DFT results

- (11-20)-oriented MgCd2ZnSe4 surface (space group P3m1), 8.4 Å slab: r2SCAN surface energy γ 0.34 J/m^2
- (100)-oriented Ba3SiCl2 surface (space group Immm), 9.4 Å slab: r2SCAN+SOC (remark: doubtful: it includes the strain energy of another functional's geometry) surface energy γ 0.54 J/m^2
- (110)-oriented Pt4Ni surface (space group I4/m), 4.3 Å slab: r2SCAN surface energy γ 2.27 J/m^2
- (010)-oriented Ta3V2Mo3 surface (space group Immm), 6.7 Å slab: r2SCAN+SOC (remark: doubtful: it includes the strain energy of another functional's geometry) surface energy γ 2.86 J/m^2
- CaPb2Te3 (space group P-3m1), (11-20) surface, 11.3 Å film: HSE06 surface energy γ 0.45 J/m^2
- (101)-oriented Mg5Ag4Zn surface (space group P4/mmm), 9.8 Å slab: r2SCAN+rVV10 surface energy γ 1.27 J/m^2
- (101)-oriented Co4Pt3 surface (space group I4/mmm), 7.9 Å slab: MEAM (force field) surface energy γ 2.61 J/m^2
- (110)-oriented NiAu4 surface (space group I4/m), 4.5 Å slab: EAM (force field) surface energy γ 1.24 J/m^2